Simulation summary

crystal  symmetry  case  theory  remark  result  observed
ZnCaSbH(11-20) slab  R-3m, #166  4.3 Å thin film  r2SCAN  -  surface energy 0.47 J/m²  -
Pt4ZrS5Se5  Cm, #8  sheet, 1L  r2SCAN+D3(BJ)  -  calculated smallest direct gap 1.233 eV  -
intermetallic Ti5Ir6Zn(001) slab  Immm, #71  18.5 Å thin film  HSE06  -  calculated band gap 0.00 eV  -
Ga2In2STe3(11-20) slab  R3m, #160  6.2 Å thin film  PBEsol  -  electron affinity 4.32 eV  -
intermetallic Ta3W12Mo  C2/m, #12  substitutional Bi on the W site (Bi_W) (site 5 of 6), 1 in every 36 substituted  SOGGA  doubtful: it includes the strain energy of another functional's geometry  substitution energy 3.16 eV  -
intermetallic Nb2Ni(100) slab  I4/mcm, #140  6.2 Å thin film  HSEsol  -  calculated band gap 0.00 eV  -
W3NbSe6Te2  P3m1, #156  substitutional As on the Te site (As_Te) (site 1 of 2), 1 in every 6 substituted  r2SCAN  doubtful: it includes the strain energy of another functional's geometry  substitution energy 0.59 eV  -
BaMg2Ag4Zn  R-3m  -  r2SCAN  -  density of states within about 0.4 eV of the Fermi level 0.411 states/eV per atom  -
Sr5AgO6 (strontium silver oxide)  C2/m, #12  neutral vacancy on the O sublattice (V_O) (site 1 of 2), 36-atom supercell, referenced to the pure elements  r2SCAN  -  formation energy 2.18 eV  -
In4GaAs3Sb2  R3m  (11-20) surface, 6.6 Å film  HSE12+SOC  doubtful: it includes the strain energy of another functional's geometry  surface energy 0.48 J/m²  -
RbO4Br  Pnma, #62  -  PBEsol+D3(BJ)  doubtful: it includes the strain energy of another functional's geometry  formation energy -0.57 eV per atom  -
intermetallic Zr4CoGa(101) slab  P4/mcc, #124  8.3 Å thin film  HSE06  -  work function 3.58 eV  -
GaZnAsS  R3m, #160  substitutional In on the Ga site (In_Ga), 1 in every 13 substituted  PBEsol  -  substitution energy 0.55 eV  -
HfTi4C5 (hafnium titanium carbide)  I4/mmm, #139  -  PBEsol  -  elastic constant C33 552.8 GPa; elastic constant C44 168.0 GPa; Poisson's ratio (Hill average) 0.211; longitudinal speed of sound in a polycrystal 8.594 km/s; transverse speed of sound in a polycrystal 5.203 km/s; elastic Debye temperature 784.0 K  -
CaRhSi (calcium rhodium silicide)  P4/nmm, #129  substitutional Ni on the Si site (Ni_Si), 1 in every 8 substituted  PBEsol  -  density of states within about 0.4 eV of the Fermi level 0.491 states/eV per atom  -
IrNi5  C2/m  (110) surface, 12.8 Å film  PBEsol  -  mean distance to the nearest neighbour 2.434 Å; distance between the film's outermost nuclei 11.42 Å; shortest distance between two atoms 2.375 Å  -
NaCuClI  P3m1  neutral Cl-on-I antisite, 36-atom cell, from the pure elements  r2SCAN  doubtful: it includes the strain energy of another functional's geometry  formation energy -0.45 eV  -
FeNb2O6 (iron(II) niobate)  C2/m, #12  -  r2SCAN+rVV10  -  calculated band gap 0.69 eV  FeNb2O6 (columbite, Pbcn): optical gap = 2.08 eV (Fe2+ to Nb5+ charge-transfer transition)
Sn5As4P(100) slab  I4/mmm, #139  4.0 Å thin film  r2SCAN  -  work function 5.21 eV  -
intermetallic Mo3IrPt2(100) slab  P2/m, #10  14.6 Å thin film  r2SCAN  -  surface energy 2.53 J/m²  -
Pb3CdSnTe5 (lead cadmium tin telluride)  Cm, #8  -  PET-OMat-S (machine-learned potential)  -  lowest optical phonon at the zone centre (negative if imaginary) 14.30 cm⁻¹  -
La2Al2Se (lanthanum aluminum selenide)  R-3m, #166  -  PBEsol  -  density of states within about 0.2 eV of the Fermi level 0.405 states/eV per atom; shear modulus (Hill average) 45.44 GPa; Young's modulus (Hill average) 111.8 GPa; elastic constant C11 143.0 GPa; elastic constant C12 39.86 GPa; elastic constant C13 46.29 GPa  -
Hf2InB2 (hafnium indium boride)  Cmmm, #65  (110) facet, 12.1 Å thin film  LDA  -  density of states within about 0.2 eV of the Fermi level 0.401 states/eV per atom  -
Al4Rb3KAs4O2  P1, #1  -  HSE06  -  mean distance from K to its 12 nearest neighbours 3.484 Å  -
Ta3B4  Immm  In substituting for Ta (7-fold site), 6.67% In  HISS  -  density of states within about 0.4 eV of the Fermi level 0.197 states/eV per atom  -
Sc2TiRh5B2 (scandium titanium rhodium boride)  P4/mbm, #127  substitutional Se on the B site (Se_B), 1 in every 8 substituted  PBEsol  -  density of states within about 0.4 eV of the Fermi level 0.346 states/eV per atom  -
Sc3RhNi2Sn3  P-62m  (10-10) surface, 6.3 Å film  BEEF-vdW  -  density of states within about 0.2 eV of the Fermi level 0.759 states/eV per atom  -
2H-silicon  -  Te on a lattice site (Te_Si), 1 in every 72 substituted  PBEsol  doubtful  substitution energy 1.54 eV  -
MgLaRhGe2 (magnesium lanthanum rhodium germanide)  I-4m2, #119  (100) facet, 12.5 Å thin film  r2SCAN  -  mean distance to the nearest neighbour 2.649 Å; distance between the film's outermost nuclei 10.81 Å; shortest distance between two atoms 2.464 Å  -
Sr2ZrSnO6 (strontium zirconium tin oxide)  P21/c, #14  -  r2SCAN  doubtful  hole mass (harmonic mean over directions) 2.454 m_e  -
intermetallic MnAu8Cu2  C2/m, #12  -  HSE06  -  calculated band gap 0.00 eV  -
RhAsS  Pca21, #29  substitutional Ir on the Rh site (Ir_Rh), 1 in every 8 substituted  HSE06  doubtful: it includes the strain energy of another functional's geometry  substitution energy 0.20 eV  -